rigid-ion Morse (force field) predicts that BaSr₂O₃ [Immm, orthorhombic] has a lowest optical phonon at the zone centre (negative if imaginary) of 95.48 cm⁻¹.
r2SCAN predicts that Ta₆AgAu₃ [Amm2, orthorhombic] (remark: without LO-TO splitting) has a top optical phonon of 183 cm⁻¹.